{"formula": "ZrIn", "sg": "Cmcm", "xc": "PBEsol", "calculated density [g/cm3]": 7.78, "energy relative to competing phases [meV/atom]": 92, "D(EF) [per eV per atom]": 0.72}